First-principles data

Compound & Space group & Case & Method & Result \\
\hline
Ca4Pd2CuAgP4 & Imm2 & - & PBEsol & density of electronic states g(E) within roughly 0.4 eV on either side of the Fermi level 0.284 states/eV per atom; energy relative to the composition-weighted average of Ca2PdCuP2 and Ca2PdAgP2 in their P-6m2 forms -5.334 meV/atom \\
B2 RuAl & Pm-3m & W substituting for Al, 1 in 16 & r2SCAN & density of electronic states g(E) within roughly 0.4 eV on either side of the Fermi level 0.672 states/eV per atom \\
Si3C2Ge & P2 & Bi substituting for Ge, 1 in 4 & r2SCAN+D3(BJ) & density of electronic states g(E) within roughly 0.4 eV on either side of the Fermi level 0.079 states/eV per atom \\
SnPtS2Te2 & Imm2 & Sb_Te (next to 2 Pt and 1 Sn), site fraction 1/8 & HSE06 & density of electronic states g(E) within roughly 0.4 eV on either side of the Fermi level 0.149 states/eV per atom \\